{"formula": "a-InGaZnO₄ at a low density of 4.75 g/cm³", "case": "O atom (bonded to 1 In, 1 Ga and 1 Zn; 3.37 Å from the defect) at interstitial H (charge +1; as a hydroxyl; nearest metals Ga at 2.4 Å, In at 2.6 Å, Zn at 2.8 Å, Ga at 3.2 Å and Zn at 3.3 Å)", "xc": "r2SCAN", "remark": "such values missed their lab check; a learned potential made the glass", "C_Q(¹⁷O) [MHz]": 3.70, "electric field gradient asymmetry parameter": 0.74}